Computed values

| Compound | Space group | System | Theory | Remark | Result |
|---|---|---|---|---|---|
| MoCo3Pt4 | I4/mmm | - | TASK | doubtful | electronic DOS in a window of about ±0.4 eV centered on the Fermi energy 0.825 states/eV per atom; spin polarization around the Fermi energy -56.40 %; maximum local spin moment 2.264 μ_B |
| NiZnGa | P4_2/mmc, #131 | - | SCAN+rVV10 | - | calculated energy gap 0.00 eV |
| SrAuZn | Pnma, #62 | - | DFT (PBEsol) | - | ΔE_f -0.55 eV/atom |
| YCu3AsP | P-3m1, #164 | (2+2) SL | DFT (LDA) | - | ΔE_f -0.58 eV/atom |
| InAg3Sb | Pmmn, #59 | - | DFT (r2SCAN) | - | ρ 8.874 g/cm^3; mean NN distance 2.896 Å; cell length a 3.320 Å; b-axis lattice constant 5.849 Å; c-axis lattice parameter 10.80 Å; average bond length from Ag to its 9 closest atoms 2.951 Å |
| WIr2 | C2/m | - | hybrid DFT (HSE06) | - | atomic volume 14.5 Å³ per atom |
| Hf3Zr3CN | P3, #143 | (1+1) SL | DFT (LDA) | doubtful: it includes the strain energy of another functional's geometry | ΔE_f -0.77 eV/atom |
| CoPd2InSb | P-6m2, #187 | - | PET-OMat-S (machine-learned potential) | - | bulk modulus B_0 119 GPa |
| W2CoNi | I4/mmm, #139 | - | DFT (PBEsol) | - | electronic DOS in a window of about ±0.4 eV centered on the Fermi energy 0.837 states/eV per atom; spin polarization around the Fermi energy 1.56 %; maximum local spin moment 0.202 μ_B; Voigt–Reuss–Hill shear modulus 125.3 GPa; aggregate Young's modulus Y (VRH) 328.1 GPa; c11 375.4 GPa |
| CuCNSe | R3m, #160 | - | DFT (LDA) | - | average electron effective mass 0.42 m0 |
| Rb2K2AgAuP2 | Pm, #6 | (2+2) SL | DFT (r2SCAN) | - | ΔE_f -0.50 eV/atom |
| TaMoCoRh | Pmmm, #47 | - | DFT (r2SCAN) | - | ρ 12.84 g/cm^3; mean NN distance 2.694 Å; cell length a 3.808 Å; b-axis lattice constant 3.812 Å; c-axis lattice parameter 3.908 Å; average bond length from Co to its 12 closest atoms 2.717 Å |
| Ni2Al | I4/mcm, #140 | - | DFT (LDA) | doubtful: it includes the strain energy of another functional's geometry | ΔE_f -0.20 eV/atom |
| Fe2CuCo2NiCd2 | P-4m2 | - | DFT (PBEsol) | - | calculated energy gap 0.00 eV |
| Ru6Co4CuNi | P3m1, #156 | (2+2) SL | DFT (r2SCAN) | doubtful: it includes the strain energy of another functional's geometry | ΔE_f 0.12 eV/atom |
| Na2ZnFeF6 | C2/m | 1 + 1 superlattice | B3PW91 | - | maximum local spin moment 3.715 μ_B |
| ordered Si0.5Ge0.5S2 | P2_1, #4 | - | vdW-DF-C09 | - | reciprocal of the direction-averaged inverse hole effective mass 1.667 m0 |
| Ag2B | P63/mmc | - | DFT (LDA) | - | ΔE_f 0.70 eV/atom |
| Ca2Ga4SnGe | Cmmm | - | WC | - | electronic DOS in a window of about ±0.4 eV centered on the Fermi energy 0.440 states/eV per atom |
| ordered Zr0.5Ti0.5Cl2Br2 | P-1, #2 | (2+2) SL | DFT (LDA) | - | calculated energy gap 2.00 eV |
| ordered CrHf0.5Zr0.5TaC3 | Pmm2, #25 | (1+1) SL | DFT (r2SCAN) | - | electronic DOS in a window of about ±0.4 eV centered on the Fermi energy 0.275 states/eV per atom; spin polarization around the Fermi energy 38.05 %; maximum local spin moment 2.474 μ_B |
| TmCd3 | Pm-3m, #221 | - | hybrid DFT (HSE06) | - | calculated energy gap 0.00 eV |
| MnFe2Si | Fm-3m, #225 | - | DFT (LDA) | - | electronic DOS in a window of about ±0.4 eV centered on the Fermi energy 0.905 states/eV per atom; maximum local spin moment 2.267 μ_B |
| Mo3Rh | Pm-3n, #223 | - | hybrid DFT (HSE06) | - | electronic DOS in a window of about ±0.4 eV centered on the Fermi energy 0.983 states/eV per atom |
| Y2Cr2In | Cmmm, #65 | - | DFT (r2SCAN) | - | ΔE_f 0.21 eV/atom |
| PdPtTe2 | P-3m1, #164 | (1+1) SL | DFT (r2SCAN) | - | ΔE_f -0.30 eV/atom |
| ordered MgSn0.5Ge0.5O3 | Amm2, #38 | (2+2) SL | hybrid DFT (HSE06) | - | reflectance R at λ = 589 nm 9.195 %; n(589 nm) 1.870; k at 589 nm 0.000; n(193 nm) 2.096; k at 193 nm 0.256 |
| alpha-VIr | - | - | hybrid DFT (HSE06) | - | ΔE_f -0.73 eV/atom |
| PdCu4Au2 | P-4m2, #115 | - | rSCAN | - | calculated energy gap 0.00 eV |
| VW2Si3C6 | P3m1, #156 | - | PET-MAD-S 1.6 (machine-learned potential) | - | c44 80.00 GPa; highest Γ-point phonon frequency of the simulation cell 831.4 cm^-1; ν_H 0.296; longitudinal wave velocity of the polycrystalline aggregate 7.199 km/s; polycrystalline shear wave velocity 3.877 km/s; Debye temperature from elastic wave velocities 575.3 K |
| ordered Hf0.5Zr0.5RhPdAg | Pmmm, #47 | (1+1) SL | DFT (PBEsol) | - | reflectance R at λ = 589 nm 60.95 %; n(589 nm) 5.810; k at 589 nm 3.624; n(193 nm) 1.220; k at 193 nm 2.012 |
| ordered Nb3Te0.5S0.5 | F4_132, #210 | (2+2) SL | hybrid DFT (HSE06) | - | calculated energy gap 0.00 eV |